First-principles data

Within DFT-PBEsol, orthorhombic Ge2AsP [No. 38] (3 + 3 superlattice) is found to have a volume of 18.8 Å³/atom.

Within PET-MAD-S 1.6+D3(BJ) (machine-learned potential), triclinic Mg2Sn2SbPAs2 [No. 1] (1 + 1 superlattice) is found to have a volume of 28.2 Å³/atom.

Within DFT (LDA), tetragonal Mn2AlGa [No. 123] (remark: doubtful: it includes the strain energy of another functional's geometry) is found to have a formation energy of -0.20 eV/atom.

Within TM, orthorhombic Cu3Ti [No. 59] is found to have a density of states within about 0.4 eV of the Fermi level of 0.585 states/eV per atom.